When Ag migration by the interstitial mechanism in Ti2CN (I41/amd) (an ordered alloy) is calculated with RPBE on r2SCAN geometries (remark: not checked against measurements), the migration energy along [100] is 1.70 eV, the migration barrier in all three dimensions is 1.71 eV, the transition-state solution energy of Ag, highest saddle, vs. elemental bulk Ag is 11.86 eV, the true interstitial energy above the ground-state configuration on a host lattice site is 0.84 eV and the activation energy for migration as a true interstitial, with no stop on a host atom's site is 0.87 eV.
When the point defect V_Sc in ScAl₃ (Pm3̄m, cubic) is calculated with r²SCAN (remark: this method missed its lab check on diffusion in compounds; a lower path may exist), the diffusion barrier is 3.88 eV and the activation energy for diffusion (formation + migration), stoichiometric crystal at 300 °C is 5.15 eV.
When Si migration by the interstitial mechanism in HfO2 (Pca21) (path: the lowest for long-range travel along one line, charge +4) is calculated with r²SCAN (remark: not checked against measurements), the diffusion barrier is 1.85 eV.
We ran RPBE on diffusion of the Ni self-interstitial along the Σ5 (310)[001] symmetric tilt grain boundary in fluorite NiSi2 (remark: not checked against measurements; the defect's lowest form includes an antisite, and might come apart) and found that its migration barrier along [13̄0] is 1.30 eV.
We ran GGA-PBEsol on the Pt vacancy on Al/Pt-terminated fluorite PtAl2(110) (ideal cut) (remark: the same calculation in r2SCAN missed its lab check on pure metals' adatoms; a lower path may exist; may not be converged with the cell's size; this ideal face wouldn't be stable in equilibrium) and found that its migration barrier along [1̄10] is 1.50 eV and its diffusion activation energy parallel to [1̄10], including the defect formation energy, for the stoichiometric crystal at 300 °C is 2.30 eV.
We ran RPBE on r2SCAN geometries on Co migration by the interstitial mechanism in TiC (Fm-3m) (remark: not checked against measurements) and found that its migration barrier in all three dimensions is 0.90 eV and its transition-state solution energy of Co, highest saddle, vs. elemental bulk Co is 6.32 eV.
When H migration by the interstitial mechanism in alpha-Al2O3 (R-3c) (path: the lowest for long-range travel, charge +1) is calculated with HSE (remark: not checked against measurements), the diffusion barrier is 0.87 eV, the migration volume (positive if pressure raises the barrier) is 0.5 Å³, the ∂Em/∂ε_biax in the (001) plane, tensile strain positive is 9 meV/%, the lower limit over orientations of the slope of hopping barrier versus tensile strain, uniaxial loading along [100] is -18 meV/% and the upper limit over orientations of the slope of hopping barrier versus tensile strain, uniaxial loading along [100] is 46 meV/%.
When diffusion of the Ni vacancy along the Σ5 (210)[001] symmetric tilt grain boundary in CsCl-type NiAl is calculated with r²SCAN (remark: not checked against measurements), the migration barrier along [001] is 0.37 eV, the migration barrier along [12̄0] is 2.04 eV, the migration barrier along the easiest direction, referenced to bulk is -2.42 eV and the migration barrier in the easiest direction minus the bulk's, plus the segregation energy is -2.46 eV.